Simulation summary

harmonic transition-state theory on RPBE//rev-vdW-DF2 gives the surface reaction MoO2I2_ads → MoOI2_ads + O_ads on single-crystal Mo(321) (remark: it probably has a faster way to split; further bonds break past the saddle) a log10 of the forward rate constant in s⁻¹ (200 °C) of 11.6, a log10 of the forward rate constant in s⁻¹ (300 °C) of 11.8, a log10 of the forward rate constant in s⁻¹ (400 °C) of 11.9 and a log10 of the reaction probability per collision from the gas (300 °C) of 0.0.
harmonic transition-state theory on rev-vdW-DF2 gives the reaction Ru(cymene)* → Ru* + cymene* on Ru(0001) (cymene: p-cymene) (remark: this method missed its lab check on barriers; the saddle has no imaginary mode on a rigid slab) a log10 of the forward rate constant in s⁻¹ (200 °C) of 5.0, a log10 of the forward rate constant in s⁻¹ (300 °C) of 6.1, a log10 of the forward rate constant in s⁻¹ (400 °C) of 7.0 and a log10 of the backward rate constant in s⁻¹ (300 °C, per site at unit coverages) of 3.7.